crystal, space group, case, method, remark, result
monoclinic HfO₂, "P2₁/c, monoclinic", "Si_Hf-La_Hf, charge state -1, C1 symmetry", HSE06 at r²SCAN's lattice, the structure may be metastable in r2SCAN, mean distance from Si to 3 O neighbours (for the defect's Si) 1.650 Å
α-cristobalite SiO2(101) with 4.9 single silanols per nm², -, "band of the Si-I stretch of I bonded to Si (mixed with the skeletal bend at SiH2 bonded to I and O; one mode per cell) at the reacting site after the step O-H* + SiH2I2 → O-SiH2I* + HI, 1.6 nm² cell", r²SCAN+rVV10, "the product may have lower forms; less sure, as it couples to atoms that were held", share of the named motion in the band 68 %
Si-I, -, "Cᵢ-Sn_Si, spin state with total moment 1 μB for defect charge +1 and 0 μB for defect charge 0", HISS, -, mass-weighted displacement ΔQ between the charge states (+1/0) 1.01 amu^½ Å; largest displacement of an atom between the charge states (+1/0) 0.10 Å
H₂ on Cl-precovered Mo(321) (7.2 Cl/nm²), -, 1.11 nm² surface supercell, rev-vdW-DF2, this method missed its lab check on clean surfaces, adsorption energy (negative if bound) -0.23 eV
amorphous SrTiO3, -, "reaction Ti-O + NH3 → Ti-NH2 + H-O of one molecule with one Ti-O bond, at one 1.77 Å bond picked for a low transition state, with the attacked Ti bonded to 5 O, and the leaving O to 1 Ti and 3 Sr at angles of 91°, 100° and 147° to the bond, before the molecule comes", r²SCAN+rVV10, a learned potential made the glass, Bader charge of the attacked Ti 2.22 e; Bader charge of the leaving O -1.26 e
H₃PO₄-mediated Hf–O bond scission in the HfO₂ model cluster Hf(OH)₃-OHf(OH)₃ in water, -, "2 additional explicit waters, etchant concentration 1 mol/L, via initial coordination of the entering group to the metal", PBE0-D3(BJ)/SMD//B3LYP-D4, "this method missed its lab check; includes the metal's uptake of water; the metal may hold too few waters; forms with a further bridge, which can be much lower, were left out", "Gibbs energy of the reactant complex relative to the separated reactants (25 °C) -73.5 kJ/mol; Gibbs energy of the first transition state relative to the separated reactants (Hf-O forms, 25 °C) -53.4 kJ/mol; Gibbs energy of the first intermediate relative to the separated reactants (with the bond whole and a new group other than water on the metal, 25 °C) -64.5 kJ/mol; Gibbs energy of the second intermediate relative to the separated reactants (with the bond whole and a new group other than water on the metal, 25 °C) -112.9 kJ/mol; Gibbs energy of the third transition state relative to the separated reactants (H transfer, 25 °C) -99.9 kJ/mol; Gibbs energy of the third intermediate relative to the separated reactants (with the bond whole and a new group other than water on the metal, 25 °C) -114.3 kJ/mol"
third intermediate in the aqueous cleavage of the Si-O bond of SiF3-OSn(OH)3 (a cluster model of a silicate of Sn) by water (helped by H3PO4), -, "3 further explicit waters, etchant at 1 mol/L, associative path; at this point: adduct", B3LYP-D4/C-PCM, -, Si-O distance (bond to the leaving group) 1.705 Å
amorphous In-Zn oxide (In:Zn = 5:1), -, "Zn atom (bonded to 4 O at 1.92 to 2.19 Å), defect-free, quenched sample 4", HSE06 on r²SCAN geometries, such values missed their lab check; a learned potential made the glass, quadrupole coupling C_Q of ⁶⁷Zn 40.1 MHz
transition state of the gas-phase protolysis MgCp2 + CH3OH → Mg(CH3O)Cp + CpH, -, via the spin-singlet route, ωB97X-D3(BJ), -, Mg-C distance (breaking bond) 2.47 Å; Mg-C Mayer bond order (breaking bond) 0.64; H-O distance (breaking bond) 1.43 Å; H-O Mayer bond order (breaking bond) 0.24; Mg-O distance (forming bond) 1.90 Å; Mg-O Mayer bond order (forming bond) 0.52
substitutional yttrium on an tungsten site in a-W₄N, -, mean of the per-site values, RPBE on r²SCAN geometries, not checked against measurements; a learned potential made the glass, substitution energy (against bulk Y and bulk W) 1.32 eV
"fluorinated bixbyite Y2O3(111), with 3.1 F per nm²", -, "reaction Y* + 3 F* + 2 Si(CH3)3(OCH3)(g) → Y vacancy + YF(OCH3)2(g) + 2 SiF(CH3)3(g) at a top Y atom (originally bonded to 3 O and 3 F), 1.94 nm² cell", RPBE//r²SCAN+rVV10, r2SCAN+rVV10 missed its lab check on which materials etch, overall reaction energy per atom removed 6.08 eV
Ga adatom on Ir(111), -, -, PBEsol, the same calculation in r2SCAN+rVV10 missed its lab check on metal adatoms, adsorption energy from the free atom (negative if bound) -3.989 eV